First-principles data

* low-density non-crystalline InGaZnO₄ (mass density 5.53 g/cm³), In atom (bonded to 6 O; to 5 O without the defect; 3.19 Å from the defect) at an O vacancy holding one H (charge +1; as H on metal; the missing O was bonded to 2 In and 1 Zn; nearest metals In at 1.9 Å, In at 2.0 Å, In at 3.2 Å, Zn at 3.4 Å and In at 3.4 Å): r2SCAN meta-GGA (remark: not checked against measurements; a learned potential made the glass; includes a lasting rearrangement of the glass; without the cell's charged background, about 0.2 eV higher per unit of positive charge; with the core hole its sign may differ) initial-state In 1s core-level binding energy shift relative to the In average in the defect-free film -0.23 eV, initial-state In 1s core-level binding energy shift relative to the same atom in the defect-free structure -0.14 eV